First-principles data

CsTcP [P4/nmm] was studied in r2SCAN+rVV10, where its closest Tc–P contact distance equals 2.34 Å and its closest Cs–P contact distance equals 3.60 Å.
NbCoRhIr [Pmmm] was studied in r2SCAN, where its closest Co–Ir contact distance equals 2.68 Å and its closest Nb–Rh contact distance equals 2.68 Å.
CsPuSeF2 [Cmcm] was studied in r2SCAN+rVV10, where its closest Pu–F contact distance equals 2.19 Å, its closest Pu–Se contact distance equals 2.96 Å and its closest Cs–F contact distance equals 2.98 Å.
Within r2SCAN+rVV10, Cs4CuAuP2 [C2/m] is found to have a closest Cu–P contact distance of 2.22 Å, a closest Au–P contact distance of 2.40 Å and a closest Cs–Au contact distance of 3.59 Å.
Within r2SCAN+rVV10, Li2PbSnBr6 [R3] is found to have a closest Li–Br contact distance of 2.63 Å, a closest Sn–Br contact distance of 2.88 Å and a closest Pb–Br contact distance of 2.97 Å.
Within r2SCAN, CaZnF5 [C2/c] is found to have a closest Zn–F contact distance of 1.84 Å and a closest Ca–F contact distance of 2.23 Å.
Within r2SCAN+U, Ba2Co4O7Cl [P-1] is found to have a closest Co–O contact distance of 1.86 Å, a closest Ba–O contact distance of 2.54 Å and a closest Ba–Cl contact distance of 3.20 Å.
FrZn2Br5 [P21/m] was studied in r2SCAN+rVV10, where its closest Zn–Br contact distance equals 2.29 Å and its closest Fr–Br contact distance equals 3.71 Å.
Within r2SCAN, Mg2Au2Sb [P4/mbm] is found to have a closest Mg–Au contact distance of 2.80 Å and a closest Au–Sb contact distance of 3.02 Å.
ZrNb2P [Cmcm] was studied in r2SCAN, where its closest Nb–P contact distance equals 2.55 Å and its closest Zr–P contact distance equals 2.77 Å.
Within r2SCAN, Mg7Zn2In2 [C2/m] is found to have a closest Mg–Zn contact distance of 2.70 Å and a closest Zn–In contact distance of 3.01 Å.
Within r2SCAN+rVV10, C8H18S2Te [C2/c] is found to have a closest C–H contact distance of 1.09 Å, a shortest C–C distance of 1.52 Å, a closest C–S contact distance of 1.87 Å and a closest Te–S contact distance of 2.41 Å.